Simulation summary

| formula | space group | case | theory | remark | result |
|---|---|---|---|---|---|
| tetragonal WSi2 | I4/mmm | Ir diffusing interstitially | RPBE on r2SCAN geometries | not checked against measurements; may not be converged with the cell's size | solution energy at the highest saddle point, relative to bulk Ir 7.49 eV |
| TiB2 | P6/mmm | Be migration by the interstitial mechanism | RPBE on r2SCAN geometries | not checked against measurements; may not be converged with the cell's size | solution energy at the highest saddle point, relative to bulk Be 6.38 eV |